We ran r²SCAN on HgTl3 (Pm-3m) and found that its net magnetization is 0.00 Bohr magnetons per atom. When IrBe2 (I4/mmm) is calculated with linear response in PBEsol, the dimensionless e-ph coupling constant is 0.37.